Computed values

linear response in r²SCAN run on tetragonal Ir2NaSi2 in I4/mmm finished: λ_ep (r2SCAN) = 0.44
r²SCAN+rVV10 run on monoclinic ScCoNa2O4 in P2/m finished: average volume per atom = 10 Å³ per atom
PBEsol run on orthorhombic SnLaH in Cmcm finished: resistivity of a square wire of width 8 nm at 300 K = 50.7 uOhm cm
r²SCAN, from the optical spectrum run on orthorhombic lutetium tritelluride in Cmcm, wavelength: 633, thickness: 10 finished: intraband plasma frequency = 6.21 eV
r²SCAN+rVV10 run on hexagonal MnBa3N3 in P63/m finished: net spin moment = 0.0 μB per atom
r2SCAN run on orthorhombic titanium(III) oxyfluoride in Pmn21 finished: highest Γ-point phonon frequency without LO–TO splitting = 678 cm-1, min. optical phonon freq. = 109 cm-1, r.m.s. frequency √⟨ω²⟩ of the vibrational modes = 342 cm-1
r²SCAN+rVV10 run on KNaTiO3 in C2/c finished: average volume per atom = 14 Å³ per atom
derived from a calculation of masses (PBEsol's bands fitted to HSE06's, without spin-orbit coupling) run on MoSeS in P-3m1 finished: HSE06-calculated limited DOS effective mass of electrons = 2.27 m_0
isotropic Eliashberg theory in PBEsol run on rhombohedral AlIr2Y in R-3m finished: isotropic Eliashberg T_c = 0.9 K
PBEsol run on GaTi2C MAX phase in P63/mmc finished: average volume per atom = 13 Å³ per atom
r2SCAN run on hexagonal NaSbTe2 in P63/mmc finished: static k value = 50
HSE06 run on Li3AuS2 in Ibam finished: net spin moment = 0.0 μB per atom
HSE06 run on KLi5Se3 in Imm2 finished: calculated minimum direct energy gap = 3.09 eV
HSE06 run on tetragonal ZnB2S4 in I-4 finished: calculated minimum direct energy gap = 3.70 eV
r2SCAN run on monoclinic Si2B3ON5 in Cm finished: formation energy per atom = -1.5 eV per atom
r²SCAN+rVV10 run on orthorhombic NiK2As2 in Cmcm finished: mass per unit volume = 3.71 g/cm3, signed distance to the hull of all other phases (positive above) = -20 meV/atom, cohesive energy of the solid = 3.10 eV per atom